compound & space group & case & functional & result \\
\hline
Hf3TaPb2B6 & P3m1 & - & r2SCAN & volume 14 Å³/atom \\
CaScAl₃O₇ (calcium scandium aluminum oxide) & P2₁/c, monoclinic & - & HSE06 & formation energy -3.2 eV/atom \\
Al₂TeO₆ & Pnma, orthorhombic & (011)-oriented surface & r2SCAN & surface energy 1.6 J/m2 \\
Ga4As2O9 & Pbam & - & HSE06 & volume 12 Å³/atom \\